First-principles data

formula; space group; functional; result
Cs2NiTe2; Cmmm; r2SCAN+rVV10; "crystal density 5.48 g/cm³; formation energy ΔEcp relative to the most competing phases 34 meV per atom; energy of cohesion 3.14 eV atom⁻¹"
pyrite-type magnesium peroxide; -; r2SCAN, harmonic; "min. optical phonon freq. at Γ (DFT-r2SCAN, neg. if imag.) 227 cm^-1; r2SCAN wavenumber of the highest optical mode at Γ excluding the non-analytical term 909 cm^-1; softest cell-doubling zone-boundary phonon in r2SCAN (imaginary frequencies given as negative) 163 cm^-1; softest unstable phonon frequency calculated with the r2SCAN functional (negative, or 0 if there is none) 0 cm^-1; phonon cutoff frequency from r2SCAN 909 cm^-1; phonon DOS centroid (r2SCAN) 425 cm^-1"